When BiSCl (P21/m) is calculated with optB86b-vdW, the calculated band gap is 1.37 eV. Experimentally, BiSCl (SbSI type, Pnma) has a band gap of 1.89 eV. We ran DFT-PBEsol on Hf2TlS (P-6m2) and found that its logarithmic mean energy of the phonons that couple is 13.0 meV and its product of λ and the phonons' mean square energy is 120 meV². We ran DFT (r2SCAN) on Tl2Pd5Se4S2 (C2/m) and found that its formation energy is -0.39 eV per atom. We ran DFT (r2SCAN) on LiClO2 (C2/m) and found that its electronic permittivity is 2.46. When β-TeO3 is calculated with hybrid DFT (HSE06), the net magnetic moment is 0.00 μB per atom. We ran DFT-PBEsol on beta-tin-type InSb (I-4m2) and found that its logarithmic mean energy of the phonons that couple is 5.9 meV, its London penetration depth without defects is 35 nm, its coherence length without defects is 192 nm, its spread of the superconducting gap over the Fermi surface is 110 %, its product of λ and the phonons' mean square energy is 68 meV² and its depairing current density without defects is 43 MA/cm². We ran DFT-PBEsol on Si3P5 (Pm-3m) and found that its net magnetic moment is 0.00 μB per atom. When SrHgTeS (Cmc2_1) is calculated with G0W0 with spin-orbit coupling, the calculated band gap is 1.47 eV. We ran DFT (r2SCAN) on Y3Tc2Si3 (Cmcm) and found that its spin polarisation of the current, negative for the minority spin is 0.0 %, its lowest plasma frequency of any direction is 1.51 eV, its highest plasma frequency of any direction is 3.54 eV, its resistivity times mean free path is 20.7 10⁻¹⁶ Ω m², its resistivity times mean free path, along the best axis is 12.0 10⁻¹⁶ Ω m² and its resistivity times mean free path, along the worst axis is 58.9 10⁻¹⁶ Ω m². We ran r2SCAN+rVV10 on InF3·3H2O (Pc) and found that its density is 2.94 g/cm³, its energy above competing phases is -12 meV/atom and its cohesive energy is 3.77 eV/atom. When CaZn2 (P6/mmm) is calculated with DFT (r2SCAN), the width of the hyperbolic range of photon energy is 0.00 eV, the chroma C* is 3, the lightness L* is 86, the redness a* is 3, the yellowness b* is 0.00 and the least plasma energy over polarisations is 6.56 eV. We ran rev-vdW-DF2 on AcSbTe (P4/nmm) and found that its net magnetic moment is 0.00 μB per atom. When Cs2BeGeSe4 (Fddd) (gap: HSE06, wavelength: 345, thickness: 500) is calculated with r2SCAN+rVV10 with independent particles and HSE06's gap, at long wavelengths, the long-wave refractive index by independent particles is 2.09 and the long-wave birefringence by independent particles is 0.149. We ran DFT (r2SCAN) on H-LaBO3 (temperature: 300) and found that its lattice thermal conductivity in its best direction at 300 K by the Boltzmann equation in r2SCAN is 3.15 W/(m K), its lattice thermal conductivity in its worst direction at 300 K by the Boltzmann equation in r2SCAN is 1.77 W/(m K), its ratio of the best direction's lattice thermal conductivity to the worst's at 300 K by the Boltzmann equation in r2SCAN is 1.78, its mean lattice thermal conductivity with one isotope of each element at 300 K by the Boltzmann equation in r2SCAN is 2.51 W/(m K), its mean width of the phonons, as a share of their frequency, at 300 K by the Boltzmann equation in r2SCAN is 5.7 % and its share of the lattice thermal conductivity that is tunnelling between modes at 300 K by the Boltzmann equation in r2SCAN is 15 %. When Mg2Cu2GeSi (P4/nmm) is calculated with DFT (r2SCAN), the density is 4.80 g/cm³, the energy above competing phases is 47 meV/atom, the cohesive energy is 3.47 eV/atom and the states at Fermi level is 0.28 per eV per atom. We ran hybrid DFT (HSE06) on Cs2NaInF6 (Fm-3m) and found that its static dielectric constant is 7.4.